DFT results

Calculations on the band of the Si-O stretch of OH bonded to Hf and Si (one mode per cell) at the reacting site before the step O-H* + O-HfI3* → (O)2HfI2* + HI (earlier: HfI4 binds at O-H and loses I as HI) on amorphous SiO2 with a surface OH density of 4.1 nm⁻² (A_cell = 1.5 nm²) with PBEsol (remark: not checked against measurements; one small patch, and a learned potential made the glass) yield a surface-normal component of the infrared intensity per cell of 20 km/mol.